With r2SCAN+SOC, we obtain for a neutral antimony-on-palladium antisite (Sb_Pd) (5-fold site) in Sr2CaPd3Sb4 [No. 115] (30 atoms per supercell, pure elements as reference) (remark: doubtful: it includes the strain energy of another functional's geometry) a formation enthalpy of 2.30 eV.

With TM, we obtain for Mn2FeAl3 [No. 123] a D(E) averaged from about 0.4 eV below to about 0.4 eV above EF of 0.778 states/eV per atom, a DOS spin polarization near EF of -26.87 % and a largest single-site spin moment (m_max) of 2.583 μ_B.

With hybrid DFT (HSE06), we obtain for Ba substituting for La in LaNiO6At [P312] (1 in 6) a computed largest Eg near the Fermi energy of 1.498 eV and a computed HOMO-LUMO gap of 0.000 eV.

Calculations on Pt4NiAu [P4/mmm] with HSEsol yield a computed bandgap energy of 0.00 eV.